Calculated properties

We ran MS-B86bl on silver fluoride in P6_3/mmc ((0001) biaxial strain, ε = -2.4%) and found that its total energy per atom referenced to zero strain is 2.640 meV per atom and its average in-plane normal stress (+ tensile, − compressive) is -0.959 GPa.
When silicon-III (+5.4% [001]/[110] shear strain) is calculated with DFT-LDA, the total energy per atom referenced to zero strain is 10.48 meV per atom and the shear stress σ_s is 3.278 GPa.
When BiTeF in P6_3mc ((0001) plane strained biaxially by +2%, remaining dimensions unchanged) is calculated with AM05, the total energy per atom referenced to zero strain is 6.307 meV per atom and the average in-plane normal stress (+ tensile, − compressive) is 1.755 GPa.
We ran GGA-PBEsol on AlGa2P3 in I-4m2 ((001) plane strained biaxially by +1.5%, remaining dimensions unchanged) and found that its total energy per atom referenced to zero strain is 5.071 meV per atom and its average in-plane normal stress (+ tensile, − compressive) is 2.739 GPa.
When Ag5YBa2S6 in C2/m ((010) biaxial strain, ε = +1%) is calculated with PET-MAD-S 1.6 (machine-learned potential), the total energy per atom referenced to zero strain is 1.502 meV per atom and the average in-plane normal stress (+ tensile, − compressive) is 1.014 GPa.
When Hg4Zn2S3Se3 in P3m1 (-0.75% biaxial strain in the (0001) plane) is calculated with Stillinger-Weber (force field), the total energy per atom referenced to zero strain is 1.005 meV per atom and the average in-plane normal stress (+ tensile, − compressive) is -0.864 GPa.
We ran rev-vdW-DF2 on silicon phosphide in R3m (+1% strain applied along the [1-100] axis) and found that its total energy per atom referenced to zero strain is 1.008 meV per atom and its uniaxial stress (tension positive) is 1.586 GPa.
We ran DFT-LDA on In3GaP3As in Pm (-2.25% biaxial strain in the (001) plane, other dimensions held) and found that its total energy per atom referenced to zero strain is 13.92 meV per atom and its average in-plane normal stress (+ tensile, − compressive) is -4.199 GPa.
When cubic niobium-tin (+0.8% strain applied along the [001] axis) is calculated with MACE-MPA-0 (machine-learned potential), the total energy per atom referenced to zero strain is 0.667 meV per atom and the uniaxial stress (tension positive) is 1.410 GPa.
We ran r²SCAN on niobium oxyphosphate in P4/nmm ((100) biaxial strain, ε = +0.8%) and found that its total energy per atom referenced to zero strain is 1.155 meV per atom and its average in-plane normal stress (+ tensile, − compressive) is 1.862 GPa.
We ran r²SCAN on antifluorite lithium oxide (+0.5% strain applied along the [001] axis) and found that its total energy per atom referenced to zero strain is 0.016 meV per atom and its uniaxial stress (tension positive) is 0.866 GPa.
We ran DFT-LDA on CdPb2I6 in P-31m ((0001) plane strained biaxially by -2.25%, remaining dimensions unchanged) and found that its total energy per atom referenced to zero strain is 5.915 meV per atom and its average in-plane normal stress (+ tensile, − compressive) is -1.169 GPa.